Simulation summary

formula & case & theory & remark & harmonic wavenumber [cm-1] & harmonic wavenumber with D in place of H [cm-1] \\
\hline
α-cristobalite SiO2(101) with 4.9 single silanols per nm² & band of the O-H stretch of weakly hydrogen-bonded OH bonded to Si (the 2nd highest in wavenumber of 3 such; one mode per cell) at the reacting site after the step O-H* + HfI4 → O-HfI3* + HI, 1.6 nm² cell & r²SCAN+rVV10 & such values missed their lab check in r2SCAN+rVV10; the product may have lower forms & 3713 & 2704 \\